DFT results

compound, space group, theory, result
NaAuSiH6, "P1, No. 1", r²SCAN+rVV10 shifted to the HSE06 gap, refractive index at 589 nm nearly normal to the ac plane 1.82; RI at 589 nm (vibration direction 5° from a) 1.87; refractive index at 589 nm at 7° to the c axis 1.91
TlPO4·H2O, P-1, r2SCAN, E_f -1.53 eV/atom